crystal	system	theory	remark	mean harmonic wavenumber weighted by IR intensity [cm⁻¹]	harmonic band position after H → D exchange [cm⁻¹]
α-cristobalite SiO2(101) with 4.9 single silanols per nm²	band of the Si-O stretch of OH bonded to Si (mixed with the motion of the slab's own bonds; the higher in wavenumber of 2 such; 2 modes per cell) at the reacting site after the step O-H* + SiMe3(NC4H8) → O-SiMe2(NC4H8)* + CH4, 1.6 nm² cell	r2SCAN+rVV10	such values missed their lab check in r2SCAN+rVV10; the product may have lower forms	972	949